Formula & Symmetry & Case & Theory & Remark & Result & measured \\
\hline
Ba3 O1 Sn1 & No. 74 & neutral oxygen vacancy, pure-element reservoirs, 30-atom supercell & MS-B86bl & doubtful: it includes the strain energy of another functional's geometry & energy of formation 5.90 eV & - \\
Heusler HfNi₂Al & - & - & HSE12s+SOC & - & computed E_gap 0.00 eV & band gap = 0 eV (Heusler, a metal, no gap) \\
Ga4 S2 Se1 Te1 & - & neutral antisite sulfur on the selenium sublattice in a sheet, supercell of 32 atoms & PBEsol & - & thickness between the outermost atoms 5.076 Å; average displacement of first-nearest-neighbor atoms away from the defect site -0.036 Å; largest atomic shift in the host crystal 0.048 Å & - \\
Ag3 Al1 La1 & No. 107 & - & PBEsol & - & frequency of the lowest Γ-point optical mode (negative values denote imaginary frequencies) 77.20 cm⁻¹ & - \\